With r2SCAN molecular dynamics, we obtain for one impact of a neutral 5 eV O atom on amorphous Si3N4 with NH2 and NH (rearranged configuration) (normal impact, in-plane distance from the aim point 1.12 Å for N (depth 4.2 Å) and 0.41 Å for Si (depth 5.2 Å), sample at 0 K, depths referenced to the topmost host atom, negative outward) (remark: the total energy wasn't well conserved; one trajectory, not a mean; a learned potential made the glass) an E_kin,slab(t = 266.9 fs) of 2.08 eV.

With r2SCAN molecular dynamics, we obtain for one impact of a neutral 25 eV Ar atom on H-passivated Si(111) (one H per top Si) after 5.2 per nm² of H-to-F exchange (normal incidence, aim point 0.1 Å from the highest-lying Si, line–atom distances 0.10 Å (H, 1.5 Å above top) and 0.10 Å (Si, at top), 0 K slab, depth = distance below the highest host atom, negative when above) (remark: one trajectory, not a mean) an E_kin,slab(t = 332.2 fs) of 2.42 eV.